{"compound": "orthorhombic Si2GeO6", "space_group": "C222", "method": "r2SCAN meta-GGA", "remark": "doubtful: the cell and its end members may not have kept one structure", "mixing enthalpy with respect to P6222 SiO2 and P6222 GeO2 [meV per atom]": 3.657}